HI on CH3/Ru(0001) at a precoverage of 6.9 CH3/nm² (1.02 nm² of surface per periodic cell) was studied in RPBE//rev-vdW-DF2 (remark: the same calculation in rev-vdW-DF2 missed its lab check on clean surfaces), where its adsorption energy E_ads (negative = bound) equals 0.07 eV.

A surface O atom (bonded to H and Zn, and to Sn of the adsorbate; donating an H bond to O; 0.6 Å above the adsorbate-free surface's top heavy atom) beside the adsorbed product of the step O-H* + Sn(iPr)(NMe2)3 → O-Sn(iPr)(NMe2)2* + HNMe2 on hydroxylated wurtzite ZnO(0001), with 5.6 bridging OH per nm² (coverage 0.92 per nm²) was studied in PBEsol ΔSCF on r2SCAN+rVV10 geometries (remark: its lab check passed, but had no case like this; the slab has an unscreened polarization field; the slab's own field lowers the top's lines by roughly 0.2 eV against the substrate's; the product may have lower forms), where its E_B(O 1s) (adsorbate-free surface E_vac = 0, calibrated to one experimental line) equals 534.80 eV and its oxygen 1s core-electron binding energy shift (ΔCEBE) from the same level in the substrate equals 1.28 eV.

Within r2SCAN on r2SCAN+rVV10 geometries, a free-standing (111) film of 6 cation layers cut from cubic (fluorite, Fm-3m) CeO2 (1×2 cell, bare, doped with 2 La for Ce and 1 O vacancy per 102 Å² cell, dopants in the second cation layer) (remark: the same calculation in r2SCAN+rVV10 missed its lab check) is found to have a La segregation energy with respect to the middle of the slab (negative values favour segregation) of -0.179 eV per La.

gaseous Hf(NMe2)(OH) (name: (dimethylamido)(hydroxo)hafnium) was studied in binary-encounter-Bethe (BEB) theory on G0W0 levels//ωB97X-D3(BJ) (remark: not checked against measurements), where its peak total electron-impact ionisation cross-section equals 16.7 Å² and its electron kinetic energy at the ionisation cross-section peak (E_peak) equals 67 eV.

Within DD-PBE0 on HSE06 geometries, the (Zr_Si–Cu_i) defect complex in alpha-quartz silica (charge 0, spin 1/2, about C1 symmetry, nucleus: O with 2 Si at 1.63 to 1.64 Å and 1 Cu at 2.13 Å, 2.13 Å from the atom with the most spin) (remark: this charge is never the stable one) is found to have an isotropic hyperfine interaction with the oxygen-17 nucleus of -22.4 MHz, a uniaxial hyperfine constant b of the oxygen-17 nucleus (A∥ = a + 2b) of -1.86 MHz, an e²qQ/h for ¹⁷O of -5.28 MHz and a local spin population from Voronoi analysis of 0.016 electrons.

The band of the Si-H stretch of SiH bonded to three Si (one mode per cell) at the reacting site after the step Si2H6(g) → SiH3* + SiH3* (at two bonded surface atoms (bare Si and bare Ge)) on otherwise hydrogen-terminated Si(110) surface (cell covering 1.3 square nanometres) was studied in DFT (PBEsol) (remark: the product may have lower forms), where its harmonic frequency ω equals 2097 cm^-1.

silicon grain boundary diffusion in fcc iridium at the Σ9 (221)[1-10] symmetric tilt GB was studied in DFT (PBEsol) (remark: the same calculation in r2SCAN missed its lab check), where its diffusion activation energy along [1-10], including any defect formation equals 1.01 eV, its diffusion activation energy along [11-4], including any defect formation equals 3.17 eV, its activation energy in the easiest direction minus the bulk value equals -2.59 eV and its effective boundary activation energy with segregation, Q_gb + E_seg, minus the bulk activation energy (lowest-Q direction) equals -3.18 eV.

The (N_P–H_i) defect complex in ZB indium phosphide (charge +1, C3v symmetry, local vibrational mode: the highest of 4, mainly a stretch of N-H) was studied in r2SCAN meta-GGA, where its deuterium isotopic shift Δν in the harmonic approximation (D substituted for the defect H) equals -900.2 cm^-1, its harmonic H/D frequency ratio with the defect's H replaced by D equals 1.370 and its harmonic ¹⁴N → ¹⁵N isotope shift for the defect N atom equals -7.1 cm^-1.